r²SCAN+rVV10 gives C4H7AgN2O3 (space group C2221, orthorhombic) an electron effective mass along a of 3.7 m0, an electron effective mass along the b axis of 4.0 m0 and an electron effective mass along the c axis of 4.8 m0.

r2SCAN predicts that Ge2ClF4 (space group P1, triclinic) has an electron effective mass along the c axis of 0.63 m0, an electron effective mass m* along a direction tilted 19° from the reciprocal axis b* of 0.95 m0 and a conduction-band effective mass at 19° from the a axis of 7.4 m0.

r²SCAN+rVV10 gives VN3S2Cl2 (space group P-1, triclinic) a conduction-band effective mass at 12° from the a axis of 3.2 m0, an effective electron mass at 20° to the [111] direction of 6.2 m0 and an effective electron mass at 12° to the [01−1] direction of 16 m0.

r²SCAN+rVV10 predicts that KSrInCl6 (space group P-31c, trigonal) has a conduction-band effective mass parallel to the ab plane of 0.98 m0 and an electron effective mass along the c axis of 1.2 m0.

r2SCAN predicts that Ba3SrTa2O9 (space group P63/m, hexagonal) has a conduction-band effective mass parallel to the ab plane of 2.3 m0 and an electron effective mass along the c axis of 1.6 m0.

r²SCAN+rVV10 predicts that K4PoSe (space group P4/mmm, tetragonal) has a conduction-band effective mass parallel to the ab plane of 0.32 m0 and an electron effective mass along the c axis of 0.29 m0.

r²SCAN+U predicts that Ba4MnTaO8 (space group Cmmm, orthorhombic) has an electron effective mass along a of 0.96 m0, an electron effective mass along the c axis of 0.97 m0 and an electron effective mass along the b axis of 33 m0.

r²SCAN+rVV10 predicts that SiC6N4H8F6 (space group Cmmm) has an electron effective mass along the b axis of 2.9 m0, an electron effective mass along a of 3.5 m0 and an electron effective mass along the c axis of 14 m0.

r2SCAN predicts that Pr2SnS5 (space group Pbam, orthorhombic) has an electron effective mass along the c axis of 0.20 m0, an electron effective mass along the b axis of 0.21 m0 and an electron effective mass along a of 0.23 m0.

r2SCAN predicts that Ca2As3 (space group P2/c, monoclinic) has an electron effective mass at 6° from the normal to the ab plane of 0.17 m0, a conduction-band effective mass at 6° from the a axis of 0.51 m0 and an electron effective mass along the b axis of 1.8 m0.

r²SCAN+rVV10 gives ordered Mg0.5Hg0.5Se (space group P1, triclinic) an effective electron mass at 11° to the [01−1] direction of 0.15 m0, an effective electron mass at 20° to the [1−1−1] direction of 0.18 m0 and a conduction-band effective mass at 29° from the a axis of 0.27 m0.

r2SCAN predicts that Ba11(CN2)2N6 (space group P42/mnm, tetragonal) has a conduction-band effective mass parallel to the ab plane of 0.69 m0 and an electron effective mass along the c axis of 0.63 m0.